First-principles data

We ran r2SCAN+rVV10 on Cs₃Sc₂I₂Cl₇ (space group C2/c) and found that its volume is 32.6 Å³ per atom.